Calculated properties

Within DFT-r2SCAN, SrRh2P2 (space group P3221) is found to have a field gradient Vzz (Sr) of -3.58 ×10²¹ V/m², a field gradient's asymmetry (Sr) of 0.93, a quadrupole coupling size (Sr) of 26.4 MHz, a highest NQR line (Sr) of 4.08 MHz, a field gradient Vzz (P) of -2.26 ×10²¹ V/m² and a field gradient's asymmetry (P) of 0.45.
Within DFT-r2SCAN, CoRhAs (space group P4/nmm) is found to have a field gradient Vzz (As) of -5.21 ×10²¹ V/m², a field gradient's asymmetry (As) of 0.07, a quadrupole coupling size (As) of 39.2 MHz and a highest NQR line (As) of 19.6 MHz.